Computed values

Calculations on Ba2 Gd1 O6 U1 (Fm-3m) with r2SCAN+U yield an energy separation to the next valence band of the same spin of 1.15 eV and an E_VBM − E_VBM(opposite spin) of 1.42 eV.